* aqueous [Al(C8H4O4)(H2O)4]⁺, octahedral, singlet, ligand bound by 2 carboxyl O; ligand, in any protonation state: phthalate: ωB97M-V/SMD//B3LYP-D4 with no outer waters Wiberg bond order from Al to the ligand's carboxyl O 0.46, lowest Wiberg bond order from Al to water 0.34, highest Wiberg bond order from Al to water 0.35